ordered Sn$_{0.25}$Si$_{0.75}$O$_{2}$ (C2/m) | DFT-PBEsol | electron effective mass 0.37 electron masses
MgSc$_{2}$O$_{4}$ (I4/mmm) | DFT-PBEsol | electron effective mass 0.80 electron masses
ScKH$_{2}$F$_{2}$ (R3m) | rev-vdW-DF2 | electron effective mass 6.87 electron masses
Al$_{2}$S$_{3}$ (dialuminum trisulfide) (Cc) | DFT-PBEsol (remark: doubtful) | electron effective mass 0.29 electron masses
Li$_{2}$VNbO$_{6}$ (R$\bar{3}$) | DFT-PBEsol | electron effective mass 0.56 electron masses
K$_{2}$AgAlCl$_{6}$ (Fm$\bar{3}$m), +0.8% biaxial strain in the (001) plane | DFT (LDA) | electron effective mass 0.30 electron masses
ordered Mo$_{0.5}$W$_{0.5}$Te$_{2}$ (P$\bar{6}$m2) | rVV10 | electron effective mass 0.50 electron masses
WMoSSe$_{3}$ (P3m1), +4.5% shear strain between [1-100] and [11-20] | DFT-PBE (remark: doubtful) | electron effective mass 0.56 electron masses
Li$_{3}$Ag$_{2}$F$_{5}$ (Immm), +1.6% biaxial strain in the (001) plane | DFT-r2SCAN | electron effective mass 0.93 electron masses
LaSi$_{2}$TaO$_{8}$ (I$\bar{4}$m2) | DFT-PBE (remark: doubtful) | electron effective mass 2.30 electron masses
SrSc$_{2}$TiO$_{6}$ (R32) | DFT-r2SCAN | electron effective mass 1.20 electron masses
SnPbZr$_{2}$O$_{6}$ (P4/mmm) | DFT-PBEsol (remark: doubtful) | electron effective mass 0.25 electron masses
Pb$_{2}$HfTiO$_{6}$ (I4mm) | RPBE | electron effective mass 0.91 electron masses
Ag$_{2}$AlGaS$_{4}$ (I$\bar{4}$) | DFT-PBE | electron effective mass 0.18 electron masses
W2Mo2Se7Te (Pm), -0.75% biaxial strain in the (100) plane | rev-vdW-DF2 (remark: doubtful) | electron effective mass 0.57 electron masses
SnHfSiO$_{6}$ (P2), -3% uniaxial strain along [010] | DFT (LDA) | electron effective mass 0.76 electron masses
CuInC$_{2}$O$_{6}$ (R$\bar{3}$) | DFT-PBEsol (remark: doubtful) | electron effective mass 0.82 electron masses
α-PbO2-type tin(IV) oxide | DFT-PBE | electron effective mass 0.16 electron masses; vs observed: SnO2 (P42/mnm): electron mass 0.3 m_e (density-of-states)
In2Ge2O7 (Fd-3m), +1% biaxial strain in the (110) plane | DFT-r2SCAN | electron effective mass 0.22 electron masses
ScGa2AlN4 (P3m1), +1.2% biaxial strain in the (0001) plane | DFT (LDA) | electron effective mass 0.23 electron masses
calcite LuBO3 (R-3c), -1% biaxial strain in the (0001) plane | r2SCAN+D3(BJ) | electron effective mass 0.49 electron masses
Ba3SrZr2O8 (Amm2), -1.5% uniaxial strain along [001] | GLLB-SC (remark: doubtful) | electron effective mass 0.63 electron masses
ordered Na$_{0.5}$Li$_{0.5}$S (P$\bar{6}$m2) | PBE+D4 | electron effective mass 0.49 electron masses
Ga$_{2}$ScInN$_{4}$ (P2/m) | DFT-PBEsol | electron effective mass 0.28 electron masses